AMSET without the carriers' screening of phonons (r²SCAN's bands fitted to HSE06's, with spin-orbit coupling) run on SrCuP3 [P212121], temperature: 600, bands: hse06, carriers: holes, doping: 19 finished: hole mobility at 600 K (AMSET) = 28 cm²/Vs, AMSET-calculated p-type mobility at 600 K along the axis with the second-highest mobility = 18 cm²/Vs, ratio of POP to total scattering rate for holes in the pristine crystal at T = 600 K = 96 %, 1/τ_POP (holes, pure crystal, 600 K) = 74.3 per ps, μp from AMSET at 600 K and 10¹⁹ holes/cm³ = 24 cm²/Vs, AMSET-predicted p-type electrical conductivity at a carrier density of 10¹⁹ cm⁻³ and T = 600 K = 38 S/cm
AMSET without the carriers' screening of phonons (r²SCAN's bands fitted to HSE06's, with spin-orbit coupling) run on CaCd2Sb2 [P-3m1], temperature: 600, bands: hse06, carriers: holes, doping: 19 finished: hole mobility at 600 K (AMSET) = 70 cm²/Vs, AMSET-calculated p-type mobility at 600 K along the axis with the second-highest mobility = 71 cm²/Vs, ratio of POP to total scattering rate for holes in the pristine crystal at T = 600 K = 98 %, 1/τ_POP (holes, pure crystal, 600 K) = 69.9 per ps, μp from AMSET at 600 K and 10¹⁹ holes/cm³ = 61 cm²/Vs, AMSET-predicted p-type electrical conductivity at a carrier density of 10¹⁹ cm⁻³ and T = 600 K = 97 S/cm
AMSET without the carriers' screening of phonons (r²SCAN's bands fitted to HSE06's, with spin-orbit coupling) run on LiHfZrIr2CuSn2 [R3m], temperature: 600, bands: hse06, carriers: holes, doping: 19 finished: hole mobility at 600 K (AMSET) = 19 cm²/Vs, AMSET-calculated p-type mobility at 600 K along the axis with the second-highest mobility = 19 cm²/Vs, ratio of POP to total scattering rate for holes in the pristine crystal at T = 600 K = 92 %, 1/τ_POP (holes, pure crystal, 600 K) = 98.0 per ps, μp from AMSET at 600 K and 10¹⁹ holes/cm³ = 18 cm²/Vs, AMSET-predicted p-type electrical conductivity at a carrier density of 10¹⁹ cm⁻³ and T = 600 K = 29 S/cm
AMSET without the carriers' screening of phonons (r²SCAN's bands fitted to HSE06's, with spin-orbit coupling) run on InS [Pbca], temperature: 600, bands: hse06, carriers: holes, doping: 19 finished: hole mobility at 600 K (AMSET) = 5 cm²/Vs, AMSET-calculated p-type mobility at 600 K along the axis with the second-highest mobility = 5 cm²/Vs, ratio of POP to total scattering rate for holes in the pristine crystal at T = 600 K = 97 %, 1/τ_POP (holes, pure crystal, 600 K) = 274.6 per ps, μp from AMSET at 600 K and 10¹⁹ holes/cm³ = 5 cm²/Vs, AMSET-predicted p-type electrical conductivity at a carrier density of 10¹⁹ cm⁻³ and T = 600 K = 7 S/cm
AMSET without the carriers' screening of phonons (r²SCAN's bands fitted to HSE06's, with spin-orbit coupling) run on Sb2Te3 [P63mc], temperature: 600, bands: hse06, carriers: holes, doping: 19 finished: hole mobility at 600 K (AMSET) = 234 cm²/Vs, AMSET-calculated p-type mobility at 600 K along the axis with the second-highest mobility = 302 cm²/Vs, ratio of POP to total scattering rate for holes in the pristine crystal at T = 600 K = 92 %, 1/τ_POP (holes, pure crystal, 600 K) = 41.3 per ps, μp from AMSET at 600 K and 10¹⁹ holes/cm³ = 145 cm²/Vs, AMSET-predicted p-type electrical conductivity at a carrier density of 10¹⁹ cm⁻³ and T = 600 K = 248 S/cm
AMSET without the carriers' screening of phonons (r²SCAN's bands fitted to HSE06's, with spin-orbit coupling) run on Ag2HgSiTe4 [Pc] finished: hole mobility at 600 K (AMSET) = 20 cm²/Vs, peak thermoelectric power factor (PF) for holes calculated with AMSET at 600 K = 9.4 μW/(cm K²), AMSET-predicted Seebeck coefficient α at nh = 10¹⁹ cm⁻³ and T = 600 K = 353 μV K⁻¹, dimensionless figure of merit at 600 K, optimized over hole concentration, for an assumed phonon thermal conductivity = 0.40, AMSET-calculated p-type mobility at 600 K along the axis with the second-highest mobility = 20 cm²/Vs, 1/τ_POP (holes, pure crystal, 600 K) = 132.3 per ps
AMSET without the carriers' screening of phonons (r²SCAN's bands fitted to HSE06's, with spin-orbit coupling) run on Ag2GaBO4 [I-4] finished: hole mobility at 600 K (AMSET) = 0.0 cm²/Vs, peak thermoelectric power factor (PF) for holes calculated with AMSET at 600 K = 2.6 μW/(cm K²), AMSET-predicted Seebeck coefficient α at nh = 10¹⁹ cm⁻³ and T = 600 K = 627 μV K⁻¹, dimensionless figure of merit at 600 K, optimized over hole concentration, for an assumed phonon thermal conductivity = 0.15, AMSET-calculated p-type mobility at 600 K along the axis with the second-highest mobility = 0.0 cm²/Vs, 1/τ_POP (holes, pure crystal, 600 K) = 862.9 per ps
AMSET without the carriers' screening of phonons (r²SCAN's bands fitted to HSE06's, with spin-orbit coupling) run on NiAs-type MgTe [P63/mmc] finished: hole mobility at 600 K (AMSET) = 11 cm²/Vs, peak thermoelectric power factor (PF) for holes calculated with AMSET at 600 K = 9.8 μW/(cm K²), AMSET-predicted Seebeck coefficient α at nh = 10¹⁹ cm⁻³ and T = 600 K = 386 μV K⁻¹, dimensionless figure of merit at 600 K, optimized over hole concentration, for an assumed phonon thermal conductivity = 0.38, AMSET-calculated p-type mobility at 600 K along the axis with the second-highest mobility = 6 cm²/Vs, 1/τ_POP (holes, pure crystal, 600 K) = 217.9 per ps
AMSET without the carriers' screening of phonons (r²SCAN's bands fitted to HSE06's, with spin-orbit coupling) run on CaSn4Te5 [I4/m], temperature: 600, bands: hse06, carriers: holes, doping: 19 finished: hole mobility at 600 K (AMSET) = 139 cm²/Vs, AMSET-calculated p-type mobility at 600 K along the axis with the second-highest mobility = 137 cm²/Vs, ratio of POP to total scattering rate for holes in the pristine crystal at T = 600 K = 95 %, 1/τ_POP (holes, pure crystal, 600 K) = 66.2 per ps, μp from AMSET at 600 K and 10¹⁹ holes/cm³ = 134 cm²/Vs, AMSET-predicted p-type electrical conductivity at a carrier density of 10¹⁹ cm⁻³ and T = 600 K = 215 S/cm
AMSET without the carriers' screening of phonons (r²SCAN's bands fitted to HSE06's, with spin-orbit coupling) run on MgGe3Te4 [R3m], temperature: 600, bands: hse06, carriers: holes, doping: 19 finished: hole mobility at 600 K (AMSET) = 142 cm²/Vs, AMSET-calculated p-type mobility at 600 K along the axis with the second-highest mobility = 139 cm²/Vs, ratio of POP to total scattering rate for holes in the pristine crystal at T = 600 K = 88 %, 1/τ_POP (holes, pure crystal, 600 K) = 45.8 per ps, μp from AMSET at 600 K and 10¹⁹ holes/cm³ = 135 cm²/Vs, AMSET-predicted p-type electrical conductivity at a carrier density of 10¹⁹ cm⁻³ and T = 600 K = 216 S/cm
AMSET without the carriers' screening of phonons (r²SCAN's bands fitted to HSE06's, with spin-orbit coupling) run on Ge4Te3S [R-3m], temperature: 600, bands: hse06, carriers: holes, doping: 19 finished: hole mobility at 600 K (AMSET) = 66 cm²/Vs, AMSET-calculated p-type mobility at 600 K along the axis with the second-highest mobility = 82 cm²/Vs, ratio of POP to total scattering rate for holes in the pristine crystal at T = 600 K = 87 %, 1/τ_POP (holes, pure crystal, 600 K) = 47.1 per ps, μp from AMSET at 600 K and 10¹⁹ holes/cm³ = 58 cm²/Vs, AMSET-predicted p-type electrical conductivity at a carrier density of 10¹⁹ cm⁻³ and T = 600 K = 106 S/cm
AMSET without the carriers' screening of phonons (r²SCAN's bands fitted to HSE06's, with spin-orbit coupling) run on NaYSnTe3 [C2/m], temperature: 600, bands: hse06, carriers: holes, doping: 19 finished: hole mobility at 600 K (AMSET) = 84 cm²/Vs, AMSET-calculated p-type mobility at 600 K along the axis with the second-highest mobility = 65 cm²/Vs, ratio of POP to total scattering rate for holes in the pristine crystal at T = 600 K = 96 %, 1/τ_POP (holes, pure crystal, 600 K) = 145.9 per ps, μp from AMSET at 600 K and 10¹⁹ holes/cm³ = 76 cm²/Vs, AMSET-predicted p-type electrical conductivity at a carrier density of 10¹⁹ cm⁻³ and T = 600 K = 122 S/cm
AMSET without the carriers' screening of phonons (r²SCAN's bands fitted to HSE06's, with spin-orbit coupling) run on GeSbTe3 [R-3], temperature: 600, bands: hse06, carriers: holes, doping: 19 finished: hole mobility at 600 K (AMSET) = 22 cm²/Vs, AMSET-calculated p-type mobility at 600 K along the axis with the second-highest mobility = 24 cm²/Vs, ratio of POP to total scattering rate for holes in the pristine crystal at T = 600 K = 85 %, 1/τ_POP (holes, pure crystal, 600 K) = 109.3 per ps, μp from AMSET at 600 K and 10¹⁹ holes/cm³ = 21 cm²/Vs, AMSET-predicted p-type electrical conductivity at a carrier density of 10¹⁹ cm⁻³ and T = 600 K = 34 S/cm
AMSET, without screening, in r²SCAN with spin-orbit coupling run on WMoI4 [Cmc21], temperature: 600, carriers: holes, doping: 19 finished: hole mobility at 600 K (AMSET) = 0.0 cm²/Vs, AMSET-predicted Seebeck coefficient α at nh = 10¹⁹ cm⁻³ and T = 600 K = 547 μV K⁻¹, peak thermoelectric power factor (PF) for holes calculated with AMSET at 600 K = 0.7 μW/(cm K²)
AMSET without the carriers' screening of phonons (r²SCAN's bands fitted to HSE06's, with spin-orbit coupling) run on AgIn5Te8 [P-42m] finished: hole mobility at 600 K (AMSET) = 18 cm²/Vs, peak thermoelectric power factor (PF) for holes calculated with AMSET at 600 K = 12.3 μW/(cm K²), AMSET-predicted Seebeck coefficient α at nh = 10¹⁹ cm⁻³ and T = 600 K = 353 μV K⁻¹, dimensionless figure of merit at 600 K, optimized over hole concentration, for an assumed phonon thermal conductivity = 0.37, AMSET-calculated p-type mobility at 600 K along the axis with the second-highest mobility = 21 cm²/Vs, 1/τ_POP (holes, pure crystal, 600 K) = 122.3 per ps
AMSET without the carriers' screening of phonons (r²SCAN's bands fitted to HSE06's, with spin-orbit coupling) run on TlLaSe2 [R-3m], temperature: 600, bands: hse06, carriers: holes, doping: 19 finished: hole mobility at 600 K (AMSET) = 19 cm²/Vs, AMSET-calculated p-type mobility at 600 K along the axis with the second-highest mobility = 16 cm²/Vs, ratio of POP to total scattering rate for holes in the pristine crystal at T = 600 K = 99 %, 1/τ_POP (holes, pure crystal, 600 K) = 270.5 per ps, μp from AMSET at 600 K and 10¹⁹ holes/cm³ = 18 cm²/Vs, AMSET-predicted p-type electrical conductivity at a carrier density of 10¹⁹ cm⁻³ and T = 600 K = 29 S/cm
AMSET without the carriers' screening of phonons (r²SCAN's bands fitted to HSE06's, with spin-orbit coupling) run on alpha-GaTe finished: hole mobility at 600 K (AMSET) = 27 cm²/Vs, peak thermoelectric power factor (PF) for holes calculated with AMSET at 600 K = 12.2 μW/(cm K²), AMSET-predicted Seebeck coefficient α at nh = 10¹⁹ cm⁻³ and T = 600 K = 387 μV K⁻¹, dimensionless figure of merit at 600 K, optimized over hole concentration, for an assumed phonon thermal conductivity = 0.54, AMSET-calculated p-type mobility at 600 K along the axis with the second-highest mobility = 24 cm²/Vs, 1/τ_POP (holes, pure crystal, 600 K) = 88.6 per ps
AMSET without the carriers' screening of phonons (r²SCAN's bands fitted to HSE06's, with spin-orbit coupling) run on Ru2ZnGa4Ge [P42/m], temperature: 600, bands: hse06, carriers: holes, doping: 19 finished: hole mobility at 600 K (AMSET) = 66 cm²/Vs, AMSET-calculated p-type mobility at 600 K along the axis with the second-highest mobility = 63 cm²/Vs, ratio of POP to total scattering rate for holes in the pristine crystal at T = 600 K = 98 %, 1/τ_POP (holes, pure crystal, 600 K) = 58.0 per ps, μp from AMSET at 600 K and 10¹⁹ holes/cm³ = 60 cm²/Vs, AMSET-predicted p-type electrical conductivity at a carrier density of 10¹⁹ cm⁻³ and T = 600 K = 97 S/cm
AMSET without the carriers' screening of phonons (r²SCAN's bands fitted to HSE06's, with spin-orbit coupling) run on Ru2ZnIn4Sn [P42/m], temperature: 600, bands: hse06, carriers: holes, doping: 19 finished: hole mobility at 600 K (AMSET) = 73 cm²/Vs, AMSET-calculated p-type mobility at 600 K along the axis with the second-highest mobility = 66 cm²/Vs, ratio of POP to total scattering rate for holes in the pristine crystal at T = 600 K = 97 %, 1/τ_POP (holes, pure crystal, 600 K) = 49.5 per ps, μp from AMSET at 600 K and 10¹⁹ holes/cm³ = 64 cm²/Vs, AMSET-predicted p-type electrical conductivity at a carrier density of 10¹⁹ cm⁻³ and T = 600 K = 104 S/cm
AMSET without the carriers' screening of phonons (r²SCAN's bands fitted to HSE06's, with spin-orbit coupling) run on In4S3 [Cmc21], temperature: 600, bands: hse06, carriers: holes, doping: 19 finished: hole mobility at 600 K (AMSET) = 17 cm²/Vs, AMSET-calculated p-type mobility at 600 K along the axis with the second-highest mobility = 10 cm²/Vs, ratio of POP to total scattering rate for holes in the pristine crystal at T = 600 K = 94 %, 1/τ_POP (holes, pure crystal, 600 K) = 173.5 per ps, μp from AMSET at 600 K and 10¹⁹ holes/cm³ = 16 cm²/Vs, AMSET-predicted p-type electrical conductivity at a carrier density of 10¹⁹ cm⁻³ and T = 600 K = 25 S/cm
AMSET without the carriers' screening of phonons (r²SCAN's bands fitted to HSE06's, with spin-orbit coupling) run on Mg3CdSb8 [C222], temperature: 600, bands: hse06, carriers: holes, doping: 19 finished: hole mobility at 600 K (AMSET) = 44 cm²/Vs, AMSET-calculated p-type mobility at 600 K along the axis with the second-highest mobility = 40 cm²/Vs, ratio of POP to total scattering rate for holes in the pristine crystal at T = 600 K = 90 %, 1/τ_POP (holes, pure crystal, 600 K) = 64.4 per ps, μp from AMSET at 600 K and 10¹⁹ holes/cm³ = 36 cm²/Vs, AMSET-predicted p-type electrical conductivity at a carrier density of 10¹⁹ cm⁻³ and T = 600 K = 57 S/cm
AMSET without the carriers' screening of phonons (r²SCAN's bands fitted to HSE06's, with spin-orbit coupling) run on Sc2Te3 [Fddd], temperature: 600, bands: hse06, carriers: holes, doping: 19 finished: hole mobility at 600 K (AMSET) = 65 cm²/Vs, AMSET-calculated p-type mobility at 600 K along the axis with the second-highest mobility = 64 cm²/Vs, ratio of POP to total scattering rate for holes in the pristine crystal at T = 600 K = 98 %, 1/τ_POP (holes, pure crystal, 600 K) = 92.7 per ps, μp from AMSET at 600 K and 10¹⁹ holes/cm³ = 60 cm²/Vs, AMSET-predicted p-type electrical conductivity at a carrier density of 10¹⁹ cm⁻³ and T = 600 K = 98 S/cm
AMSET without the carriers' screening of phonons (r²SCAN's bands fitted to HSE06's, with spin-orbit coupling) run on SnSb2Te4 [P63mc], temperature: 600, bands: hse06, carriers: holes, doping: 19 finished: hole mobility at 600 K (AMSET) = 111 cm²/Vs, AMSET-calculated p-type mobility at 600 K along the axis with the second-highest mobility = 135 cm²/Vs, ratio of POP to total scattering rate for holes in the pristine crystal at T = 600 K = 91 %, 1/τ_POP (holes, pure crystal, 600 K) = 53.1 per ps, μp from AMSET at 600 K and 10¹⁹ holes/cm³ = 90 cm²/Vs, AMSET-predicted p-type electrical conductivity at a carrier density of 10¹⁹ cm⁻³ and T = 600 K = 146 S/cm
AMSET without the carriers' screening of phonons (r²SCAN's bands fitted to HSE06's, with spin-orbit coupling) run on MgTe8 [C2], temperature: 600, bands: hse06, carriers: holes, doping: 19 finished: hole mobility at 600 K (AMSET) = 27 cm²/Vs, AMSET-calculated p-type mobility at 600 K along the axis with the second-highest mobility = 28 cm²/Vs, ratio of POP to total scattering rate for holes in the pristine crystal at T = 600 K = 76 %, 1/τ_POP (holes, pure crystal, 600 K) = 85.1 per ps, μp from AMSET at 600 K and 10¹⁹ holes/cm³ = 25 cm²/Vs, AMSET-predicted p-type electrical conductivity at a carrier density of 10¹⁹ cm⁻³ and T = 600 K = 40 S/cm
AMSET without the carriers' screening of phonons (r²SCAN's bands fitted to HSE06's, with spin-orbit coupling) run on AgZn2BO4 [I-42m] finished: hole mobility at 600 K (AMSET) = 2 cm²/Vs, peak thermoelectric power factor (PF) for holes calculated with AMSET at 600 K = 6.5 μW/(cm K²), AMSET-predicted Seebeck coefficient α at nh = 10¹⁹ cm⁻³ and T = 600 K = 532 μV K⁻¹, dimensionless figure of merit at 600 K, optimized over hole concentration, for an assumed phonon thermal conductivity = 0.33, AMSET-calculated p-type mobility at 600 K along the axis with the second-highest mobility = 3 cm²/Vs, 1/τ_POP (holes, pure crystal, 600 K) = 437.9 per ps
AMSET without the carriers' screening of phonons (r²SCAN's bands fitted to HSE06's, with spin-orbit coupling) run on Ba2CeCd2As4 [R-3m], temperature: 600, bands: hse06, carriers: holes, doping: 19 finished: hole mobility at 600 K (AMSET) = 23 cm²/Vs, AMSET-calculated p-type mobility at 600 K along the axis with the second-highest mobility = 28 cm²/Vs, ratio of POP to total scattering rate for holes in the pristine crystal at T = 600 K = 97 %, 1/τ_POP (holes, pure crystal, 600 K) = 123.9 per ps, μp from AMSET at 600 K and 10¹⁹ holes/cm³ = 20 cm²/Vs, AMSET-predicted p-type electrical conductivity at a carrier density of 10¹⁹ cm⁻³ and T = 600 K = 32 S/cm
AMSET without the carriers' screening of phonons (r²SCAN's bands fitted to HSE06's, with spin-orbit coupling) run on IrZnGa2 [P42nm], temperature: 600, bands: hse06, carriers: holes, doping: 19 finished: hole mobility at 600 K (AMSET) = 72 cm²/Vs, AMSET-calculated p-type mobility at 600 K along the axis with the second-highest mobility = 32 cm²/Vs, ratio of POP to total scattering rate for holes in the pristine crystal at T = 600 K = 97 %, 1/τ_POP (holes, pure crystal, 600 K) = 59.8 per ps, μp from AMSET at 600 K and 10¹⁹ holes/cm³ = 67 cm²/Vs, AMSET-predicted p-type electrical conductivity at a carrier density of 10¹⁹ cm⁻³ and T = 600 K = 109 S/cm
AMSET without the carriers' screening of phonons (r²SCAN's bands fitted to HSE06's, with spin-orbit coupling) run on Cu2AuVSe4 [P-42m], temperature: 600, bands: hse06, carriers: holes, doping: 19 finished: hole mobility at 600 K (AMSET) = 74 cm²/Vs, AMSET-calculated p-type mobility at 600 K along the axis with the second-highest mobility = 54 cm²/Vs, ratio of POP to total scattering rate for holes in the pristine crystal at T = 600 K = 89 %, 1/τ_POP (holes, pure crystal, 600 K) = 31.2 per ps, μp from AMSET at 600 K and 10¹⁹ holes/cm³ = 45 cm²/Vs, AMSET-predicted p-type electrical conductivity at a carrier density of 10¹⁹ cm⁻³ and T = 600 K = 72 S/cm